Simulation summary

Calculations on the reaction Hf(Me2amd)2* + F* + H(Me2amd)(g) → Hf(Me2amd)3* + HF(g) (Me2amd = N,N'-dimethylacetamidinate) at a top Hf atom (originally bonded to 6 F) on (-111) surface of HfF4 (1.78 nm² supercell) with ωB97M-V//r2SCAN+rVV10 (remark: not checked against measurements; a state may be metastable) yield a reaction energy of the ligand's uptake of 1.23 eV.
With HSE06-D3(BJ)//r2SCAN+rVV10, we obtain for the reaction Zn(PMe3)* + PMe3(g) → Zn(PMe3)2* at a top Zn atom (originally bonded to 5 F) on (110) surface of ZnF2 (1.65 nm² supercell) (remark: not checked against measurements; a state may be metastable) a reaction energy of the ligand's uptake of -0.03 eV.
With RPBE//r2SCAN+rVV10, we obtain for the reaction Ca* + CH3OH(g) → Ca(OCH3)* + H* (on O) at a top Ca atom (originally bonded to 5 O) on bare CaO(100) (1.37 nm² cell) (remark: not checked against measurements) a reaction energy of the ligand's uptake of -0.57 eV.
Calculations on the reaction Ti(tfac)3* + Htfac(g) → Ti(tfac)4* + H* (on O) (tfac = trifluoroacetylacetonate) at a top Ti atom (originally bonded to 5 O) on TiO2 (rutile, P4₂/mnm, clean (110) surface) (1.15 nm² supercell) with ωB97M-V//r2SCAN+rVV10 (remark: not checked against measurements; a state may be metastable; crowded by its periodic images; sensitive to the slab's thickness) yield a reaction energy of the ligand's uptake of -1.13 eV.
Calculations on the reaction Mn(OH)* + Cl* + H2O(g) → Mn(OH)2* + HCl(g) at a top Mn atom (originally bonded to 5 Cl) on MnCl2(10-14) (1.58 nm² cell) with ωB97M-V//r2SCAN+rVV10 (remark: not checked against measurements) yield a reaction energy of the ligand's uptake of 0.50 eV.
Calculations on the reaction GaBr* + F* + SiBr4(g) → GaBr2* + SiFBr3(g) at a top Ga atom (originally bonded to 3 N and 3 F) on GaN(0001) at θ(F) = 0.75 ML with respect to top-layer Ga (1.40 nm² supercell) with ωB97M-V//r2SCAN+rVV10 (remark: not checked against measurements; a state may be metastable; the polar slab has an unscreened field) yield a reaction energy of the ligand's uptake of -1.12 eV.
Calculations on the reaction Sc(THF)* + THF(g) → Sc(THF)2* at a top Sc atom (originally bonded to 5 F) on ScF3(100) surface at its five-coordinated site (1.62 nm² supercell) with RPBE//r2SCAN+rVV10 (remark: not checked against measurements; a state may be metastable; includes a rearrangement of the surface) yield a reaction energy of the ligand's uptake of 1.68 eV.
Calculations on the reaction AlH2* + F* + SiH4(g) → AlH3* + SiH3F(g) at a top Al atom (originally bonded to 6 F) on 6-coordinate surface site on α-AlF3(01-12) (1.92 nm² supercell) with r2SCAN+rVV10 (remark: not checked against measurements) yield a reaction energy of the ligand's uptake of 1.17 eV.
With r2SCAN+rVV10, we obtain for the reaction Ni* + F* + HI(g) → NiI* + HF(g) at a top Ni atom (originally bonded to 5 F) on NiF2(110) (1.20 nm² cell) (remark: not checked against measurements) a reaction energy of the ligand's uptake of -0.42 eV.
With RPBE//r2SCAN+rVV10, we obtain for the reaction Si(OCH3)2* + CH3OH(g) → Si(OCH3)3* + H* (on O) at a top Si atom (originally bonded to 4 O) on amorphous SiO2 with 1.4 free OH per nm² (1.45 nm² cell) (remark: not checked against measurements; a state may be metastable; another Si also takes a fifth neighbour, which the equation doesn't show; one patch of a glass that a learned potential made; the site is in a strained three-membered ring; the surface is metastable, as it has a lower form) a reaction energy of the ligand's uptake of -0.61 eV.
With rev-vdW-DF2//r2SCAN+rVV10, we obtain for the reaction Y(HCOO)2* + F* + HCOOH(g) → Y(HCOO)3* + HF(g) at a top Y atom (originally bonded to 3 O and 3 F) on Y2O3(111) (bixbyite, Ia-3, fluorinated surface, 3.1 F/nm²) (1.94 nm² supercell) (remark: not checked against measurements; a state may be metastable) a reaction energy of the ligand's uptake of 0.19 eV.
With RPBE//r2SCAN+rVV10, we obtain for the reaction Zr* + F* + Hacnac(g) → Zr(acnac)* + HF(g) (acnac = 4-iminopent-2-en-2-olate) at the added Zr atom (originally bonded to 6 F) on β-ZrF4(100) bearing one additional ZrF4 unit (1.54 nm² supercell) (remark: not checked against measurements) a reaction energy of the ligand's uptake of 0.01 eV.
Calculations on the reaction Sn(C2H5)* + F* + C2H6(g) → Sn(C2H5)2* + HF(g) at a top Sn atom (originally bonded to 5 O and 1 F) on rutile-structured SnO2(110) after surface fluorination to 9.3 F/nm² (1.29 nm² supercell) with rev-vdW-DF2//r2SCAN+rVV10 (remark: not checked against measurements; a state may be metastable; sensitive to the slab's thickness) yield a reaction energy of the ligand's uptake of 2.77 eV.
Calculations on the reaction Hf* + PMe3(g) → Hf(PMe3)* at a top Hf atom (originally bonded to 6 F; already out on the surface, 6.3 Å from its lattice site) on HfO2(-111) (monoclinic, fluorinated surface, 18.3 F/nm²) (1.31 nm² supercell with the surface rebuilt) with ωB97M-V//r2SCAN+rVV10 (remark: not checked against measurements; a state may be metastable; the surface has many rebuilt forms, and lower ones may exist; the surface is metastable, as it has a lower form) yield a reaction energy of the ligand's uptake of -1.72 eV.
With ωB97M-V//r2SCAN+rVV10, we obtain for the reaction Ga* + F* + HCOOH(g) → Ga(HCOO)* + HF(g) at a top Ga atom (originally bonded to 6 F) on GaF3(01-12) surface at a six-coordinate site (2.01 nm² supercell) (remark: not checked against measurements; a state may be metastable) a reaction energy of the ligand's uptake of -1.15 eV.
Calculations on the reaction Sn(PEt3)* + PEt3(g) → Sn(PEt3)2* at a top Sn atom (originally bonded to 6 F) on SnF4(001) (1.65 nm² cell) with RPBE//r2SCAN+rVV10 (remark: not checked against measurements; a state may be metastable) yield a reaction energy of the ligand's uptake of 0.97 eV.